| crystal | symmetry | system | theory | quadrupole coupling eQVzz/h of ⁶⁷Zn [MHz] | field-gradient asymmetry η | net spin on the atom (in its Voronoi cell) [electrons] | net s spin on the atom (in its PAW sphere) [electrons] | net p spin on the atom (in its PAW sphere) [electrons] | net d spin on the atom (in its PAW sphere) [electrons] |
|---|---|---|---|---|---|---|---|---|---|
| wurtzite ZnO | P63mc | Na on Zn's site next to Na on Zn's site, charge -1, spin 1/2, about Cs symmetry, nucleus: Zn with 4 O at 1.94 to 1.98 Å, 1.98 Å from the atom with the most spin, mean of 2 alike | HSE | 16.8 | 0.51 | 0.005 | -0.004 | -0.007 | 0.016 |